Simulation summary

CaCuGeH (space group P4/nmm)
functional: DFT-r2SCAN
average volume per atom: 15.7 Å³ per atom

YNiZnSi2 (space group #119)
functional: DFT-PBEsol
average volume per atom: 15.3 Å³ per atom

In3Ga3SeS2Te3 (space group #1)
functional: MACE-MPA-0+D3(BJ) (machine-learned potential)
average volume per atom: 27.3 Å³ per atom

Sc6Pt4AlGa (space group C2/m)
functional: DFT-HSE06
average volume per atom: 18.9 Å³ per atom